## Ca4Ag2ZnGa (R-3m), (11-20) surface, 12.8 Å film
GGA-PBEsol results
work function Φ: 3.12 eV

## rhombohedral KPtF6(11-20) slab (R-3m, #166), 11.4 Å thin film
r2SCAN+D3(BJ)+SOC results
work function Φ: 8.39 eV

## tetragonal Ti4AgZn(1 1 0) slab (P4/mmm, #123), 8.3 Å thin film
BEEF-vdW results
work function Φ: 4.25 eV

## NbPd, (100) film, about 9 Å thick (on the ordered crystal's own axes)
GGA-PBEsol results
work function Φ: 4.52 eV

## Y2RhNiAl, slab cut parallel to the (100) plane, ~8 Å thick, indexed on the ordered crystal's axes, outermost Al replaced by Zn
r²SCAN results
work function Φ: 3.44 eV

## Mg6AuGa, slab cut parallel to the (100) plane, approximately 7 Å in thickness, {110}-oriented in the parent tetragonal frame, cadmium in place of the outermost magnesium
HLE17 results
work function Φ: 4.61 eV

## orthorhombic BaNiGe(0 0 1) slab (Cmce, #64), 11.6 Å thin film
GGA-PBEsol results
work function Φ: 3.98 eV

## orthorhombic NbRu6Al5(0 0 1) slab (Immm, #71), 12.7 Å thin film
r²SCAN results
work function Φ: 4.72 eV

## hexagonal Y3PtAl3Ge2(10-10) slab (P-62m, #189), 6.0 Å thin film
r²SCAN results
work function Φ: 3.19 eV

## Ba2Sr8Mg (C2/m), (100) surface, 8.3 Å film
HSE results
work function Φ: 2.41 eV

## tetragonal IrCo2Al(1 1 0) slab (P4/mmm, #123), 3.7 Å thin film
r2SCAN+rVV10 results
work function Φ: 4.64 eV

## tetragonal Hf5RhSb2(1 0 1) slab (I4/mcm, #140), 7.3 Å thin film
GGA-PBEsol results
work function Φ: 3.80 eV